Computed values

formula & space group & case & functional & remark & barrier to splitting adsorbed CO2 in RPBE [eV] & barrier to splitting gaseous CO2 in RPBE [eV] & energy of CO2's fragments side by side in RPBE [eV] & transition-state energy for splitting CO2 in RPBE [eV] \\
\hline
Y3Cu4Ge4 & Immm & (121) slab & RPBE & on (121), C next to Ge, O to Y & 1.10 & 0.206 & 0.17 & 0.21 \\